Simulation summary

Task: estimate the r2SCAN result for 3C-SiC (F-43m) with P on 3.7% of the C sites (1.8×10²¹ cm⁻³) (periodic array of neutral dopants, at the undoped r2SCAN lattice, no spin-orbit coupling) (remark: the same calculation in HSE06 missed its lab check).
Answer: calculated ΔE_g on doping (host-like band edges) -0.138 eV

Task: estimate the TASK on r²SCAN geometries result for GaAs (F-43m) with Be on 3.7% of the Ga sites (8.1×10²⁰ cm⁻³) (periodic array of neutral dopants, at the undoped r2SCAN lattice, no spin-orbit coupling) (remark: the same calculation in HSE06 missed its lab check).
Answer: calculated ΔE_g on doping (host-like band edges) 0.023 eV

Task: estimate the LAK on r²SCAN geometries result for SiGe:In (F-43m, N_In = 7.3×10²⁰ cm⁻³, 3.12% of Si sites) (ordered alloy, periodic array of neutral dopants, at the undoped r2SCAN lattice, no spin-orbit coupling) (remark: the same calculation in HSE06 missed its lab check).
Answer: calculated ΔE_g on doping (host-like band edges) -0.140 eV

Task: estimate the TASK on r²SCAN geometries result for Pb-doped SiGe (F-43m, 6.25% of Si sites substituted, 1.5×10²¹ cm⁻³) (ordered alloy, periodic array of neutral dopants, at the undoped r2SCAN lattice, no spin-orbit coupling) (remark: the same calculation in HSE06 missed its lab check).
Answer: calculated ΔE_g on doping (host-like band edges) -0.117 eV

Q: What does r2SCAN give for crystalline silicon (Fd-3m) with 9.2×10²⁰ cm⁻³ of antimony impurities occupying 1.85% of the lattice sites (periodic array of neutral dopants, at the undoped r2SCAN lattice, no spin-orbit coupling) (remark: the same calculation in HSE06 missed its lab check)?
A: The calculated ΔE_g on doping (host-like band edges) is -0.019 eV.

Q: What does TASK on r²SCAN geometries give for P-4m2 Si3Ge with 2.5×10²⁰ C atoms/cm³ occupying 0.694% of the Si positions (ordered alloy, periodic array of neutral dopants, site beside 4 Si, at the undoped r2SCAN lattice, site symmetry -42m, no spin-orbit coupling) (remark: the same calculation in HSE06 missed its lab check; another form is close in energy, and other methods may prefer it)?
A: The calculated ΔE_g on doping (host-like band edges) is -0.010 eV.

Task: estimate the LAK on r²SCAN geometries result for 3C-SiC (space group F-43m) doped with 1.5×10²¹ cm⁻³ Ge occupying 3.12% of the Si sites (periodic array of neutral dopants, at the undoped r2SCAN lattice, no spin-orbit coupling) (remark: the same calculation in HSE06 missed its lab check).
Answer: calculated ΔE_g on doping (host-like band edges) 0.008 eV

Q: What does r2SCAN give for InGaZnO4 (R3m) containing 1.4×10²¹ cm⁻³ of Ge_In defects (11.1% of In sites) (crystal with Ga and Zn in separate layers, periodic array of neutral dopants, at the undoped r2SCAN lattice, no spin-orbit coupling) (remark: the same calculation in HSE06 missed its lab check)?
A: The calculated ΔE_g on doping (host-like band edges) is -0.183 eV.

Q: What does HSE06 on r²SCAN geometries give for crystalline silicon (Fd-3m) with 9.2×10²⁰ cm⁻³ of aluminum impurities occupying 1.85% of the lattice sites (periodic array of neutral dopants, at the undoped r2SCAN lattice, no spin-orbit coupling) (remark: this method missed its lab check)?
A: The calculated ΔE_g on doping (host-like band edges) is -0.145 eV.

Task: estimate the LAK on r²SCAN geometries result for SiGe (F-43m) at a substitutional Tl doping level of 3.7×10²⁰ cm⁻³ (Ge-site dopant fraction x = 1.56%) (ordered alloy phase, periodic dopants in the neutral charge state, undoped r2SCAN lattice vectors, spin-orbit effects omitted) (remark: the same calculation in HSE06 missed its lab check).
Answer: calculated ΔE_g on doping (host-like band edges) -0.123 eV

Q: What does TASK on r²SCAN geometries give for InGaZnO4:Y (R3m) at a doping concentration of 7.7×10²⁰ cm⁻³ (6.25% of Ga replaced) (crystal with Ga and Zn in separate layers, periodic array of neutral dopants, at the undoped r2SCAN lattice, no spin-orbit coupling) (remark: the same calculation in HSE06 missed its lab check)?
A: The calculated ΔE_g on doping (host-like band edges) is 0.069 eV.

Q: What does HSE06 on r²SCAN geometries give for InGaZnO4 (R3m) containing 3.1×10²¹ cm⁻³ of Zr_In defects (25% of In sites) (crystal with Ga and Zn in separate layers, periodic array of neutral dopants, at the undoped r2SCAN lattice, no spin-orbit coupling) (remark: this method missed its lab check)?
A: The calculated ΔE_g on doping (host-like band edges) is -0.068 eV.

Task: estimate the LAK on r²SCAN geometries result for InGaZnO4 (R3m) containing 3.1×10²¹ cm⁻³ of Ge_In defects (25% of In sites) (crystal with Ga and Zn in separate layers, periodic array of neutral dopants, at the undoped r2SCAN lattice, no spin-orbit coupling) (remark: the same calculation in HSE06 missed its lab check).
Answer: calculated ΔE_g on doping (host-like band edges) -0.369 eV

Task: estimate the r2SCAN result for 3C-SiC (F-43m) with As on 6.25% of the C sites (3.0×10²¹ cm⁻³) (periodic array of neutral dopants, at the undoped r2SCAN lattice, no spin-orbit coupling) (remark: the same calculation in HSE06 missed its lab check).
Answer: calculated ΔE_g on doping (host-like band edges) -0.335 eV

Q: What does TASK on r²SCAN geometries give for Si3Ge (P-4m2) at a substitutional Sb doping level of 1.5×10²¹/cm³ (12.5% of Ge positions) (ordered alloy, periodic array of neutral dopants, at the undoped r2SCAN lattice, no spin-orbit coupling) (remark: the same calculation in HSE06 missed its lab check)?
A: The calculated ΔE_g on doping (host-like band edges) is -0.183 eV.

Q: What does HSE06 on r²SCAN geometries give for crystalline germanium (Fd-3m) with 8.1×10²⁰ cm⁻³ of tin impurities occupying 1.85% of the lattice sites (periodic array of neutral dopants, at the undoped r2SCAN lattice, no spin-orbit coupling, conduction band edge taken at L) (remark: this method missed its lab check; the band edge that is followed isn't the host's outermost in this method)?
A: The calculated ΔE_g on doping (host-like band edges) is -0.006 eV.

Task: estimate the r2SCAN result for InAs:C (F-43m, N_C = 5.6×10²⁰ cm⁻³, 3.12% of As sites) (periodic array of neutral dopants, at the undoped r2SCAN+rVV10 lattice, no spin-orbit coupling) (remark: the same calculation in HSE06 missed its lab check).
Answer: calculated ΔE_g on doping (host-like band edges) -0.086 eV

Q: What does LAK on r²SCAN geometries give for 4H-SiC (P63mc) with B on 2.08% of the C sites (1.0×10²¹ cm⁻³) (periodic array of neutral dopants, site beside 4 Si (quasi-cubic), at the undoped r2SCAN lattice, site symmetry 3m, no spin-orbit coupling) (remark: the same calculation in HSE06 missed its lab check; another form is close in energy, and other methods may prefer it)?
A: The calculated ΔE_g on doping (host-like band edges) is -0.149 eV.

Task: estimate the LAK on r²SCAN+rVV10 geometries result for MoS2 (2H polytype, P63/mmc) containing 3.7×10²⁰ V atoms per cm³ on 2% of its Mo lattice sites (bulk layered crystal, periodic array of neutral dopants, at the undoped r2SCAN+rVV10 lattice, no spin-orbit coupling) (remark: the same calculation in HSE06 missed its lab check).
Answer: calculated ΔE_g on doping (host-like band edges) -0.032 eV

Task: estimate the LAK on r²SCAN+rVV10 geometries result for hexagonal MoS2 (2H, P63/mmc) with 12.5% Re occupancy of the Mo site (2.3×10²¹ Re atoms/cm³) (bulk layered crystal, periodic array of neutral dopants, at the undoped r2SCAN+rVV10 lattice, no spin-orbit coupling) (remark: the same calculation in HSE06 missed its lab check).
Answer: calculated ΔE_g on doping (host-like band edges) -0.015 eV

Q: What does LAK on r²SCAN geometries give for InGaZnO4 (R3m) with Hf on 6.25% of the Zn sites (7.7×10²⁰ cm⁻³) (crystal with Ga and Zn in separate layers, periodic array of neutral dopants, at the undoped r2SCAN lattice, no spin-orbit coupling) (remark: the same calculation in HSE06 missed its lab check)?
A: The calculated ΔE_g on doping (host-like band edges) is 0.048 eV.

Q: What does r2SCAN give for GaAs:Zn (F-43m, N_Zn = 8.1×10²⁰ cm⁻³, 3.7% of Ga sites) (periodic array of neutral dopants, at the undoped r2SCAN lattice, no spin-orbit coupling) (remark: the same calculation in HSE06 missed its lab check)?
A: The calculated ΔE_g on doping (host-like band edges) is -0.031 eV.

Task: estimate the LAK on r²SCAN geometries result for SiGe:Al (F-43m, N_Al = 7.3×10²⁰ cm⁻³, 3.12% of Si sites) (ordered alloy, periodic array of neutral dopants, at the undoped r2SCAN lattice, no spin-orbit coupling) (remark: the same calculation in HSE06 missed its lab check).
Answer: calculated ΔE_g on doping (host-like band edges) -0.055 eV

Task: estimate the LAK on r²SCAN geometries result for Si (Fd-3m) with In on 0.463% of the Si sites (2.3×10²⁰ cm⁻³) (periodic array of neutral dopants, at the undoped r2SCAN lattice, no spin-orbit coupling) (remark: the same calculation in HSE06 missed its lab check).
Answer: calculated ΔE_g on doping (host-like band edges) -0.084 eV

Q: What does TASK on r²SCAN+rVV10 geometries give for hexagonal MoTe2 (2H, P63/mmc) with 12.5% Nb occupancy of the Mo site (1.6×10²¹ Nb atoms/cm³) (bulk layered crystal, periodic array of neutral dopants, at the undoped r2SCAN+rVV10 lattice, no spin-orbit coupling) (remark: the same calculation in HSE06 missed its lab check)?
A: The calculated ΔE_g on doping (host-like band edges) is -0.072 eV.

Q: What does HSE06 on r²SCAN geometries give for nitrogen-doped diamond (Fd-3m, 1.56% of C sites substituted, 2.8×10²¹ cm⁻³) (periodic array of neutral dopants, at the undoped r2SCAN lattice, site symmetry 3m, no spin-orbit coupling) (remark: not checked against measurements; other states lie between the host-like edges)?
A: The calculated ΔE_g on doping (host-like band edges) is -0.065 eV and the calculated gap between occupied and unoccupied bands of the doped supercell at the sampled k-points is 1.899 eV.

Q: What does TASK on r²SCAN+rVV10 geometries give for WS2 (2H polytype, P63/mmc) containing 3.7×10²⁰ P atoms per cm³ on 1% of its S lattice sites (bulk layered crystal, periodic array of neutral dopants, at the undoped r2SCAN+rVV10 lattice, no spin-orbit coupling) (remark: the same calculation in HSE06 missed its lab check)?
A: The calculated ΔE_g on doping (host-like band edges) is -0.046 eV.

Q: What does LAK on r²SCAN geometries give for Sc-doped InAs (F-43m, 6.25% of In sites substituted, 1.1×10²¹ cm⁻³) (periodic array of neutral dopants, at the undoped r2SCAN+rVV10 lattice, no spin-orbit coupling) (remark: the same calculation in HSE06 missed its lab check)?
A: The calculated ΔE_g on doping (host-like band edges) is 0.333 eV.

Q: What does HSE06 on r²SCAN geometries give for C-doped SiGe (F-43m, 6.25% of Si sites substituted, 1.5×10²¹ cm⁻³) (ordered alloy, periodic array of neutral dopants, at the undoped r2SCAN lattice, no spin-orbit coupling) (remark: this method missed its lab check; other states lie between the host-like edges)?
A: The calculated ΔE_g on doping (host-like band edges) is 0.021 eV.

Task: estimate the r2SCAN result for Al-doped SiGe (F-43m, 6.25% of Ge sites substituted, 1.5×10²¹ cm⁻³) (ordered alloy, periodic array of neutral dopants, at the undoped r2SCAN lattice, no spin-orbit coupling) (remark: the same calculation in HSE06 missed its lab check).
Answer: calculated ΔE_g on doping (host-like band edges) -0.073 eV

Q: What does r2SCAN give for boron-doped diamond (Fd-3m, 1.56% of C sites substituted, 2.8×10²¹ cm⁻³) (periodic array of neutral dopants, at the undoped r2SCAN lattice, no spin-orbit coupling) (remark: the same calculation in HSE06 missed its lab check)?
A: The calculated ΔE_g on doping (host-like band edges) is -0.122 eV.

Task: estimate the TASK on r²SCAN geometries result for crystalline germanium (Fd-3m) with 6.8×10²⁰ cm⁻³ of aluminum impurities occupying 1.56% of the lattice sites (periodic array of neutral dopants, at the undoped r2SCAN lattice, no spin-orbit coupling, conduction band edge taken at L) (remark: the same calculation in HSE06 missed its lab check; the band edge that is followed isn't the host's outermost in this method).
Answer: calculated ΔE_g on doping (host-like band edges) -0.008 eV